| Crystal | System | Theory | Remark | Difference of the Sb 3d binding energy from that of gaseous SbH3 (the solid's counted from the valence band maximum of Si, and the gas's from the vacuum level) [eV] |
|---|---|---|---|---|
| HfO2/Si(001) stack | added Sb atom (bonded to 1 O at 2.02 Å and 2 Si at 2.61 to 2.62 Å; 0.1 Å into the Si from the interface) at a Si dangling bond (backed by two Si and one O) with Sb in place of the Si (charge 0; 0.1 Å into the Si from the interface) in a stack | HSE06 ΔSCF | atoms' shifts narrowly missed their lab check; one small model of the interface | -7.11 |